Simulation summary

At the PBE0-D3(BJ) level, the gas-phase reaction BHI2 → BHI + I (remark: not checked against measurements) shows a bond dissociation enthalpy at 298 K of 340.0 kJ/mol and a reaction entropy at 298 K and 1 bar of 133 J/(mol K).
According to r2SCAN-D4//PBE0-D3(BJ), the gas-phase reaction SnCl3(hmds) → SnCl3 + hmds (hmds: bis(trimethylsilyl)amido) (remark: not checked against measurements) has a bond dissociation enthalpy at 298 K of 294.5 kJ/mol.
At the ωB97M-V//PBE0-D3(BJ) level, the gas-phase reaction Rh(acac)(chd) → Rh(chd) + acac (acac: acetylacetonato, chd: 1,3-cyclohexadiene) (remark: not checked against measurements; unsure, as CCSD(T) disagrees; a structure keeps a stray imaginary mode) shows a bond dissociation enthalpy at 298 K of 429.6 kJ/mol, a Gibbs energy of reaction at 298 K and 1 bar of 362 kJ/mol, a Gibbs energy of reaction at 500 K and 1 bar of 315 kJ/mol and a Gibbs energy of reaction at 700 K and 1 bar of 268 kJ/mol.
According to PBE0-D3(BJ), the gas-phase reaction NbF5(AsH3) → NbF5 + AsH3 (remark: not checked against measurements) has a bond dissociation enthalpy at 298 K of 35.1 kJ/mol and a reaction entropy at 298 K and 1 bar of 144 J/(mol K).